Calculated properties

At the r2SCAN+rVV10 level, rhombohedral scandium chloride ScCl in R3̄m, no. 166 shows a ⟨V_Bader⟩(Sc) of 18.8 Å³ and a ⟨V_Bader⟩(Cl) of 27.0 Å³. At the r2SCAN level, orthorhombic strontium germanide Sr₅Ge₄ in Pnma, no. 62 shows a ⟨V_Bader⟩(Sr) of 22.3 Å³ and a ⟨V_Bader⟩(Ge) of 42.6 Å³.